Q: What does PET-OMat-S (machine-learned potential) give for a neutral Ag-on-Pt antisite (6-fold site) in Pt7Ag6 (R-3m) (52-atom cell, Ag-rich)?
A: The formation energy is 0.29 eV.

Task: estimate the PBEsol result for the point defect V(N) (q = 0) (next to 1 Ta and 5 W) in tantalum tungsten molybdenum nitride (Ta₂W₃MoN₆) (Cm) (36-atom cell, from the pure elements).
Answer: formation energy 0.59 eV

Task: estimate the MACE-MPA-0 (machine-learned potential) result for the (100) surface of Pd4Au5 (I4/mmm) (8.5 Å film).
Answer: surface energy 1.35 J/m2

Q: What does rVV10 give for the point defect v(Se) (q = 0) (site 1 of 3) in vanadium selenide (V₂Se₃) (C2/m) (30-atom cell)?
A: The density of states within about 0.4 eV of the Fermi level is 0.610 states/eV per atom, the spin polarisation near the Fermi level is 1.29 %, the net spin moment of the cell is 0.118 μB and the largest spin moment on one atom is 0.523 μB.

Task: estimate the PBEsol result for the (100) surface of Li₂MnO₆Te (C2) (7.1 Å film).
Answer: largest spin moment on one atom 2.438 μB

Task: estimate the PBEsol result for the point defect Yᵢ (q = 0) in Y-Au-Sn compound Y₆Au₅Sn (Cmmm) (36-atom cell).
Answer: density of states within about 0.4 eV of the Fermi level 0.718 states/eV per atom

Q: What does optB86b-vdW give for a slab model of the (001) surface of V-Cu-Al compound VCuAl (about 8 Å thick, with Mn for the outermost Cu)?
A: The density of states within about 0.2 eV of the Fermi level is 0.888 states/eV per atom, the spin polarisation near the Fermi level is -14.93 % and the largest spin moment on one atom is 3.631 μB.

Task: estimate the r²SCAN result for Ti3CrN4 (R-3m).
Answer: density of states within about 0.2 eV of the Fermi level 0.340 states/eV per atom, spin polarisation near the Fermi level -16.68 %, shear modulus (Hill average) 196.4 GPa, Young's modulus (Hill average) 479.5 GPa, elastic constant C11 553.5 GPa and elastic constant C12 157.0 GPa

Task: estimate the r²SCAN+SOC result for the point defect Pb(Ir) in tantalum iridium silicide (TaIrSi) (Pnma) (1 in 8).
Answer: density of states within about 0.4 eV of the Fermi level 0.403 states/eV per atom

Q: What does HISS give for the point defect V(P) (q = 0) (site 1 of 4) in As₄Ga₃In₅P₄ (R3m) (48-atom cell) (remark: doubtful)?
A: The net spin moment of the cell is 1 μB.

Q: What does optB88-vdW give for the point defect Zn(Nb) (site 1 of 3) in 4H-niobium diselenide (6.25% Zn) (remark: doubtful: the cells may differ in a second way, such as a distortion that only some of them made, so their differences needn't come from the stated change)?
A: The density of states within about 0.4 eV of the Fermi level is 0.685 states/eV per atom.

Task: estimate the PBEsol+SOC result for the point defect Si(C) in uranium rhodium carbide (U₂RhC₂) (I4/mmm) (1 in 10) (remark: doubtful).
Answer: density of states within about 0.4 eV of the Fermi level 1.784 states/eV per atom, net spin moment of the cell 5.089 μB, largest spin moment on one atom 0.996 μB and largest orbital moment on one atom, in size 0.999 μB

Task: estimate the PBEsol result for the (010) surface of Al₂CuGaIr₂Ti₃ (Amm2) (6.2 Å film).
Answer: density of states within about 0.2 eV of the Fermi level 0.742 states/eV per atom

Q: What does GW (G0W0 from HSE06) give for Hg substituting for Zn in stannite CuZn2InS4 (I-42m) (1 in 8)?
A: The calculated widest gap near the Fermi level is 1.831 eV and the calculated gap between filled and empty levels is 1.831 eV.

Task: estimate the SG4 result for the (100) surface of Nb-Rh compound NbRh (Pmma) (6.8 Å film).
Answer: density of states within about 0.2 eV of the Fermi level 1.214 states/eV per atom

Task: estimate the r²SCAN result for lanthanum rhodium platinum phosphide (La₂RhPtP₂) (P-6m2).
Answer: formation energy -1.48 eV/atom

Q: What does HSE06 give for the (10-10) surface of potassium iron molybdenum oxide (KFeMo₂O₈) (P-3m1) (14.8 Å film)?
A: The mean distance to the nearest neighbour is 1.816 Å, the distance between the film's outermost nuclei is 13.29 Å and the shortest distance between two atoms is 1.606 Å.

Q: What does SevenNet-0 (machine-learned potential) give for the point defect Lu(Y) in Sb₂SiY₄ (I-42d) (1 in 16)?
A: The substitution energy is 0.24 eV.

Q: What does PBEsol give for the point defect V(Zn) (q = 0) in Ca-Zn-In compound CaZnIn (P31m) (27-atom cell, from the pure elements)?
A: The formation energy is 0.99 eV.

Q: What does r²SCAN give for the point defect Niᵢ (q = 0) in nickel copper sulfide (Ni₃Cu₃S₈) (R-3m) (28-atom cell)?
A: The density of states within about 0.4 eV of the Fermi level is 0.645 states/eV per atom.

Task: estimate the PBEsol result for the (110) surface of sodium cadmium arsenide (NaCdAs) (F-43m) (9.2 Å film).
Answer: electron affinity 3.30 eV

Task: estimate the PBEsol result for the (10-10) surface of scandium tin silicide (Sc₆Sn₂Si) (P-62m) (19.9 Å film).
Answer: work function 3.69 eV

Task: estimate the HSE06 result for the (11-20) surface of cadmium mercury zinc sulfide (CdHg₂ZnS₄) (P3m1) (4.0 Å film).
Answer: calculated smallest direct gap 2.743 eV

Task: estimate the optB88-vdW result for the (010) surface of ScHfAu4 (C2/m) (3.5 Å film).
Answer: work function 4.54 eV

Q: What does SG4 give for the (100) surface of Sr-Au-Zn-Sn compound SrAu₂ZnSn (I-4m2) (4.4 Å film)?
A: The work function is 3.53 eV.

Q: What does r²SCAN+SOC give for the (001) surface of Zr-Sn compound Zr₂Sn (Pnma) (13.7 Å film)?
A: The density of states within about 0.2 eV of the Fermi level is 0.863 states/eV per atom.

Task: estimate the vdW-DF-cx result for a neutral In vacancy (next to 12 Ag) in Ag10In3SnSb2 (Pm) (32-atom cell, from the pure elements) (remark: doubtful: it includes the strain energy of another functional's geometry).
Answer: formation energy 0.75 eV

Q: What does r²SCAN+D3(BJ) give for the (010) surface of rubidium titanium fluoride (Rb₂TiF₅) (Immm) (12.6 Å film)?
A: The work function is 2.41 eV.

Q: What does PBEsol give for the point defect Mn(Ga) in chalcopyrite copper gallium telluride (I-42d) (1 in 10)?
A: The substitution energy is 0.98 eV.

Task: estimate the HISS result for yttrium iron silicide (Y₃Fe₄Si₄) (I-43m).
Answer: density of states within about 0.4 eV of the Fermi level 0.480 states/eV per atom

Q: What does LDA give for the point defect C(N) in marcasite-type ruthenium dinitride (6.25% C)?
A: The density of states within about 0.4 eV of the Fermi level is 0.511 states/eV per atom.

Q: What does r²SCAN+SOC give for the point defect V(Al) (q = 0) (next to 7 Mo and 5 Nb) in Nb-Mo-Pt-Al compound Nb₅Mo₇Pt₂Al₂ (Pm) (32-atom cell, from the pure elements) (remark: doubtful: it includes the strain energy of another functional's geometry)?
A: The formation energy is 4.26 eV.